Computed values

DD-RSH-CAM gives an Er_Zn center in MgSe₄Zn₃ (P-43m, cubic) (chemically ordered alloy) a nearest-neighbor Er-Se distance (charge state +1) of 2.67 Å and an off-center distance of the Er dopant, charge state +1 of 0.01 Å.